Within PBE+rVV10L, a neutral Sn vacancy (site 2 of 2) in Sn5SiGe6 (P31m) (36-atom cell, from the pure elements) (remark: doubtful: it includes the strain energy of another functional's geometry) is found to have an E_form of 1.3 eV.
A neutral vacancy on the zinc sublattice in HgZnTe2 (R3m, #160) (biaxially strained by +2.4% in the (0001) plane ({111} in cubic notation), cell of 28 atoms, elemental reference states) was studied in PBEsol, where its E_form equals 2.0 eV.